First-principles data

formula; space group; case; functional; remark; isotropic hyperfine coupling constant a_iso for ¹¹⁵In [MHz]; axial component of the ¹¹⁵In hyperfine tensor, (A∥ − a_iso)/2 [MHz]
bixbyite In2O3; Ia-3; Se on O's site, charge +1, spin 1/2, about C1 symmetry, nucleus: In with 6 O at 2.11 to 2.27 Å, 4.48 Å from the atom with the most spin; HSE06; "this charge is never the stable one; rough, as it's sensitive to the k-mesh; the isotropic part lacks core polarization"; -49.4; 6.92
zinc-blende indium(III) phosphide; F-43m; indium-site silicon paired with an indium-site vacancy (Si_In–V_In), charge -1, spin 1/2, about C1 symmetry, nucleus: In with 4 P at 2.54 to 2.57 Å, 2.55 Å from the atom with the most spin; HSE06; the isotropic part lacks core polarization; -96.1; 2.79
wurtzite gallium(III) nitride; P6_3mc; gallium-site indium paired with gallium-site lithium (In_Ga–Li_Ga), charge -1, spin 1/2, about Cs symmetry, nucleus: In with 4 N at 2.08 to 2.13 Å, part of the defect, 5.05 Å from the atom with the most spin; PBEsol on HSE06 geometries; the isotropic part lacks core polarization; -18.6; 6.65
InGaZnO4; P2/m; Li on Zn's site next to W on In's site, Ga and Zn ordered in rows, charge +1, spin 1/2, on the In site with 6 O at a mean 2.19 Å, about C1 symmetry, nucleus: In with 6 O at 2.13 to 2.29 Å, 3.34 Å from the atom with the most spin; DD-PBE0 on HSE06 geometries; "sensitive to the k-mesh; the isotropic part lacks core polarization"; 401; 5.93